Calculated properties

| compound | space group | theory | remark | piezoelectric strain tensor component d34 [pC/N] | piezoelectric strain tensor component d36 [pC/N] |
|---|---|---|---|---|---|
| Sr3B6O11F2 | P21 | r2SCAN meta-GGA | signs depend on the cell's orientation | -2.6 | 1.1 |